Computed values

| formula | symmetry | method | result |
|---|---|---|---|
| Nb3V | Fm-3m | r2SCAN+rVV10 | shear elastic modulus 41 GPa; modulus of elasticity 114 GPa |
| ThZr2O6 | P-1 | DFT-r2SCAN | calculated density 7.34 g/cm3; energy relative to the most stable decomposition products 57 meV per atom; atomisation energy per atom 7.65 eV/atom |
| Ta2W2As | P4/nmm | DFT-r2SCAN | bulk elastic modulus 150 GPa |
| Ta4V2Re4O29 | C2 | DFT-HSE06 | calculated minimum vertical gap between the valence and conduction bands 2.85 eV |